Simulation summary

C31H32BrN3O3 (space group P1) by r2SCAN+rVV10 => effective mass of holes in the a direction 1.4 m_0
magnesium aluminum oxide (MgAl2O4) (space group P3m1, No. 156) by r2SCAN meta-GGA => hole effective mass in the ab plane 4.5 m_0
Tl3PrS3 (space group P21/m) by r2SCAN+rVV10 => effective mass of holes in the a direction 0.32 m_0, mh* (∥ b) 0.37 m_0
ThCr2Si2-type TlCo2Se2 (space group I4/mmm, No. 139) by r2SCAN meta-GGA => hole effective mass in the ab plane 1.0 m_0, hole mass parallel to the c-axis 3.6 m_0